Computed values

crystal, space group, case, method, avg. NN distance rNN [angstrom], out-of-plane distance between the outermost atoms [angstrom], a-axis length [angstrom], b-axis length [angstrom]
Pt2SnSSe5, Cm, "free-standing 2D crystal, 1-layer-thick film", PBE+D3(BJ), 2.502, 3.120, 3.719, 19.20